DFT results

* LaGaSe3 (Imma): GGA-PBEsol (remark: doubtful) density of states within about 0.2 eV of the Fermi energy 0.108 states/eV per atom
* V2InC (P63/mmc), +3% biaxial strain in the (0001) plane, other dimensions held: r²SCAN density of states within about 0.2 eV of the Fermi energy 0.799 states/eV per atom, average in-plane stress (σxx + σyy)/2 (tensile > 0) 8.060 GPa
* trigonal LiMg2 (P-3m1), +2.25% axial strain in the [11-20] direction: PBE+D3 density of states within about 0.2 eV of the Fermi energy 0.406 states/eV per atom
* hexagonal CrP (P63/mmc), lattice parameters set to CrAs values: r²SCAN density of states within about 0.2 eV of the Fermi energy 0.411 states/eV per atom, mean Fermi speed 3.730 10⁵ m/s, spin polarisation near the Fermi level 90.89 %, largest atomic spin magnetic moment 3.271 Bohr magnetons
* orthorhombic HgGa2As2 (Cmmm): GGA-PBEsol (remark: doubtful) density of states within about 0.2 eV of the Fermi energy 0.383 states/eV per atom
* NaYBi6 (P4/mmm), at 3 GPa: RPBE density of states within about 0.2 eV of the Fermi energy 0.458 states/eV per atom
* trigonal MoNbN (P3m1): r²SCAN density of states within about 0.2 eV of the Fermi energy 0.593 states/eV per atom, mean Fermi speed 5.709 10⁵ m/s
* trigonal Hf3Nb3C4 (P3m1), 4 GPa: r²SCAN density of states within about 0.2 eV of the Fermi energy 0.562 states/eV per atom
* monoclinic IrPtNi2Si4 (Pm), +2.4% equibiaxial strain in (100): LAK density of states within about 0.2 eV of the Fermi energy 0.307 states/eV per atom
* hexagonal TiWN2 (P-6m2), 2 GPa: GGA-PBEsol density of states within about 0.2 eV of the Fermi energy 0.468 states/eV per atom, mean Fermi speed 2.508 10⁵ m/s
* TiReSe4 (P-6m2): r²SCAN density of states within about 0.2 eV of the Fermi energy 0.466 states/eV per atom, spin polarisation near the Fermi level 65.64 %, largest atomic spin magnetic moment 0.683 Bohr magnetons
* hexagonal WReS2Se2 (P-6m2): PBE+D3(BJ) density of states within about 0.2 eV of the Fermi energy 0.443 states/eV per atom, spin polarisation near the Fermi level 8.22 %, largest atomic spin magnetic moment 0.324 Bohr magnetons